Simulation summary

Calculations on a C atom (bonded to 3 H and C; one of 3 alike) of intact adsorbed dicobalt hexacarbonyl tert-butylacetylene on bare Rh(111) (coverage 1.01 per nm²) with r²SCAN on r²SCAN+rVV10 geometries (remark: partly dissociated, with a bond stretched by over 18%; at best metastable, as a reacted form is lower) yield a C Bader charge (ground state) of -0.04 e and a highest minus lowest initial-state C 1s core-level shift (CLS) among like atoms of 0.55 eV.

With r²SCAN + T-matrix, we obtain for interstitial Zn in cubic boron nitride (neutral) (remark: not checked against measurements) a lowest resonant phonon-scattering frequency, sharp or broad, from the scattering phase shifts of 6.1 THz.

Calculations on Al-site Si neighboring an O interstitial in alpha-aluminium oxide (No. 167) (charge -1, C1 symmetry) with DFT (r2SCAN) yield an average Si–O bond length (3 bonds of the defect Si, 80-site supercell, single k-point) of 1.721 angstrom, an average O–Al bond length (3 bonds of the defect O, 80-site supercell, single k-point) of 1.895 angstrom and a net μ_spin of 0 Bohr magnetons.

Calculations on Zn-site In neighboring the Zn vacancy in wurtzite zinc monoxide (No. 186) (net spin 2 μB at charge +1 and 1 μB at charge 0) with DD-r²SCAN yield a generalised configuration coordinate offset ΔQ between the +1 and 0 charge states of 2.67 amu^½ Å and a ΔR_max between charge states +1 and 0 of 0.17 angstrom.

Calculations on Pd2Al3 (P-3m1) (D513 structure, in shear on (0001) along [-12-10], other stresses relaxed) with DFT (r2SCAN) (remark: the indices depend on the axes' setting, which may be turned 180° about c from the usual one) yield an E_strain at shear strain γ = 1.4% of 0.7 meV/atom, an E_strain at shear strain γ = 3.5% of 4.4 meV/atom, an E_strain at shear strain γ = 7% of 17.4 meV/atom, an E_strain at shear strain γ = 10.5% of 38.6 meV/atom, an E_strain at shear strain γ = 14% of 67.3 meV/atom and an E_strain at shear strain γ = 17.5% of 101.6 meV/atom.

Calculations on an In atom (neighbours O at 2.15, 2.16, 2.19 and 2.44 Å; nearest metal Zn at 3.03 Å; 1.8 Å from the defect) with the most spin in its sphere at an O vacancy with one H 3.0 Å away (charge 0; as H on metal; the missing O was bonded to 2 In and 2 Zn; the metals nearest to the vacant site are In at 1.8 Å, Zn at 2.1 Å, Zn at 2.1 Å, Zn at 2.5 Å and Zn at 3.4 Å) in amorphous In-Ga-Zn-O (In:Ga:Zn = 2:1:3) with DFT (r2SCAN) (remark: a learned potential made the glass; the structure isn't a minimum in HSE06; this form is never the stable one in HSE06) yield an integrated s spin density within the atom's PAW sphere of 0.099 electrons, a p-orbital spin population in the atom's PAW sphere of 0.066 electrons and a d-orbital spin population in the atom's PAW sphere of 0.006 electrons.

With RPBE at r²SCAN's lattice, we obtain for Hf-site Nb neighboring Hf-site Si in monoclinic hafnium dioxide (No. 14) (charge 0, C1 symmetry, local vibrational mode: the highest of 2, mainly a stretch of O-Si) (remark: its lab check passed, but had no case like this) a harmonic frequency of 925 cm⁻¹.

Calculations on the reaction Si-F + H2S → Si-SH + HF of one molecule with one Si-F bond in FSG (SiOF) with 7 at.% F (modeled as Si36F8O68) (at one 1.58 Å bond picked for a low transition state and for a low product, with the attacked Si bonded to 1 F and 3 O, and the leaving F to 1 Si) with r²SCAN+rVV10 (remark: not checked against measurements; the glass is a bond-switching model) yield an energy of the pre-reaction complex relative to the gas-phase molecule and the bare glass of -0.39 eV.

Calculations on an N atom (bonded to 1 H at 1.01 Å and 2 Si at 1.70 to 1.74 Å; 5.1 Å from the defect's centre; 2.9 Å into the amorphous Si3N4 from the other interface) at an N vacancy (charge -3; 5.8 Å into the amorphous Si3N4 from the interface) in a stack of SiO2 on Si3N4 with r²SCAN ΔSCF on HSE06 geometries (remark: atoms' shifts narrowly missed their lab check; one small model of the interface; atoms move off their sites; a lower structure may be missing) yield a ΔE_B(N 1s) relative to the same atom in the defect-free system of -0.67 eV.

Calculations on a C atom (in C5H5MgO3; bonded to H, 2 C and Mg) of the adsorbed product of the step O-Mg(C5H5)* + O3 → O-Mg(C5H5O3)* (earlier: MgCp2 binds at O-H and loses Cp as CpH) on hydroxylated (111)-oriented MgO slab with 13.1 bridged OH groups per nm² (coverage 1.09 per nm²) with r²SCAN ΔSCF on r²SCAN+rVV10 geometries (remark: its lab check passed, but had no case like this; the product may have lower forms) yield a C 1s core ionization energy (relative to the vacuum level of the surface with no adsorbate, calibrated using one experimental peak) of 286.61 eV.

With BEEF-vdW on rescaled rev-vdW-DF2 geometries, we obtain for an interstitial N atom beneath the Cu(111) surface (the most weakly bound atom of an adsorbed layer of 5.9 N atoms/nm² (3 per cell), with the others left on the surface, most stable site up to 2.15 Å deep) (remark: the same calculation in rev-vdW-DF2 missed its lab check on pure metals; this atom moved to a lower site on the surface, so it may no longer be the most weakly bound; metastable, as a structure with a displaced host atom lies lower; reference state: metastable, as a structure with two adatoms bonded lies lower) an E − E(N on surface) of 0.43 eV.

Calculations on a Ga atom (bonded to 3 N at 1.95 to 2.00 Å; 1.9 Å from the defect's centre; 3.5 Å into the GaN from the interface at the Ga face (0001) of GaN) at an N vacancy (charge 0; spin moment 1 μB; 4.2 Å into the GaN from the interface at the Ga face (0001) of GaN) in a stack of pseudomorphic Al0.25Ga0.75N on GaN(0001) with r²SCAN ΔSCF on HSE06 geometries (remark: atoms' shifts narrowly missed their lab check; one small model of the interface; the alloy is an ordered stand-in; the mean of any spin-split line) yield a ΔE_B(Ga 2p) relative to the same atom in the defect-free system of -0.25 eV.

With DFT (r2SCAN), we obtain for an interstitial Ti solute atom in hydrogenated amorphous silicon carbonitride SiCN:H (21% H) (mean over cells' lowest sites) (remark: not checked against measurements; the glass is a bond-switching model; the guest binds to a flaw of the glass in some cells) a (2+/0) CTL above the VBM of 0.80 eV.

Calculations on an O atom (bonded to 3 In and 1 Ga; 2.90 Å from the defect) (the higher in shift of 2 such) at an O vacancy (charge 0; the missing O was bonded to 3 In and 1 Ga; nearest metals Ga at 1.6 Å, In at 2.0 Å, In at 2.3 Å, In at 2.7 Å and Ga at 3.4 Å) in amorphous indium-gallium oxide (3:1 In:Ga) with DFT (r2SCAN) (remark: not checked against measurements; a learned potential made the glass; it may ionize in a larger cell; with the core hole its sign may differ) yield an initial-state oxygen 1s core-electron binding energy minus its mean value in the film without defects of -0.09 eV and an initial-state oxygen 1s core-electron binding energy minus that of the same atom without the defect of 0.05 eV.

Calculations on the reaction O-SnI3* + H2O → O-SnI2(OH)* + HI (co-reactant's ligand exchange; following O-H* + SnI4 → O-SnI3* + HI; the grafted Sn is bonded to one O and one OH of the surface) on hydroxylated rutile SnO2(110), with 4.7 terminal OH and 4.7 bridging OH per nm² (1.29 nm² cell) with transition-state theory on HSE06-D3(BJ)//r²SCAN+rVV10 (remark: r2SCAN+rVV10 missed its lab check on barriers; sensitive to the slab's thickness; the products lie above the transition state; the saddle may be that of another motion) yield a lg(k/s⁻¹) for passage over the barrier from the adsorbed state at 300 °C of 3.4 and a lg(k/s⁻¹) for passage over the barrier from the adsorbed state at 400 °C of 5.0.

Calculations on rs-AlN with 25 cation% Dy (stress-free, one quasi-random Al36Dy12N48 cell) with HSE06 on r²SCAN+rVV10 geometries (remark: this method missed its lab check; 4f levels left out) yield a theoretical energy band gap (counting any defect levels) of 3.0 eV.